Computed values

Within r2SCAN, trigonal KAs8 (P-3m1) is found to have a total magnetic moment per atom of 0.0 Bohr magnetons per atom.
hexagonal AlB4O6N (P63mc) was studied in r2SCAN, where its total magnetic moment per atom equals 0.0 Bohr magnetons per atom.
Within HSE06, hexagonal CuNaSe (P63/mmc) is found to have a total magnetic moment per atom of 0.0 Bohr magnetons per atom.
Within r²SCAN+D4, tetragonal Cu2HgI4 (copper tetraiodomercurate) (I-4) is found to have a total magnetic moment per atom of 0.0 Bohr magnetons per atom.